DFT results

[PBE0-D3(BJ)] gas-phase reaction SbBr2 → SbBr + Br: interatomic distance from antimony to the bromine atom of the leaving ligand in the reactant = 2.490 angstrom, cumulative Wiberg-Mayer bond order of the leaving ligand to the remaining fragment = 1.00, relaxed force constant of the bond that breaks = 186 N/m, Bader charge of the leaving ligand in the reactant = -0.46 e, electronic dissociation energy to frozen fragments = 284 kJ/mol